Calculated properties

[PBE0-D3(BJ)//ωB97X-D3(BJ)] gaseous MoO2(NH2)⁻, singlet, anion of: amidodioxomolybdenum: E_el(S = 1) − E_el(S = 0) = 0.13 eV